Computed values

At the DFT (PBE) level, ordered InP₀.₅As₀.₅ [P4̄m2, tetragonal] shows a B_0 of 53 GPa.
According to DFT (PBE), Al1 Ga1 In1 Sb3 [P3m1, trigonal] has a B_0 of 42 GPa.
At the DFT (PBEsol) level, As1 Ga3 P2 [Imm2, orthorhombic] shows a B_0 of 80 GPa.
According to PET-OMat-S (machine-learned potential), Sr2CdP2 [Ibam] has a B_0 of 46 GPa.
At the MACE-MPA-0 (machine-learned potential) level, Co4 Cu1 Pd1 Pt2 [P2/m, monoclinic] shows a B_0 of 198 GPa.
According to PET-OMat-S (machine-learned potential), ordered In₀.₄Ga₀.₆P [R3m, rhombohedral] has a B_0 of 66 GPa.
According to DFT (PBEsol), Al1 Sn1 Sr1 [P6̄m2, hexagonal] has a B_0 of 43 GPa.
According to DFT (PBEsol), In1 N3 Y2 [P3̄m1, trigonal] (external pressure of 10 GPa) has a B_0 of 215 GPa.
According to PET-OMat-S (machine-learned potential), Co3 Ir1 Si8 [C2/m, monoclinic] has a B_0 of 163 GPa.
According to MACE-MPA-0 (machine-learned potential), Cr1 N2 Ta1 [P6̄m2, hexagonal] has a B_0 of 201 GPa.
At the DFT (PBE) level, Cd1 Li2 Si1 Te4 [I4̄, tetragonal] shows a B_0 of 25 GPa.
At the DFT (r2SCAN) level, rock-salt ScBi shows a B_0 of 64 GPa.
At the DFT (LDA) level, wurtzite InN shows a B_0 of 146 GPa. Experimentally, InN (P63mc) has a bulk modulus of 139 GPa (wurtzite, X-ray).
At the PET-OMat-S (machine-learned potential) level, Hf1 O5 W1 [Pmc2₁, orthorhombic] shows a B_0 of 46 GPa.
At the MACE-MPA-0 (machine-learned potential) level, Cu4 In3 Sn1 [Pmm2, orthorhombic] shows a B_0 of 66 GPa.
According to DFT (PBE), 2H-GaP has a B_0 of 77 GPa. Measurements on GaP (cubic, F-43m) find a bulk modulus of 89 GPa.